compound, space group, experiment, functional, result
Ge3Mo5, #193, -, PBE0, volume per atom 15 Å3/atom
F3Ga, #167, cohesive energy 4.35 eV per atom (heats of formation), DFT-r2SCAN, cohesive energy (Ec) 4.27 eV per atom